r²SCAN+rVV10 run on hydroxylated α-Al2O3(0001) with 15.3 bridging OH/nm², reaction O-H* + [Cu(iPr-amd)]2 → O-Cu2(iPr-amd)* + HiPr-amd (first ligand exchange; iPr-amd = N,N'-diisopropylacetamidinato), 1.37 nm² surface cell finished: r(Cu-O), bond formed, in the product geometry = 1.81 Å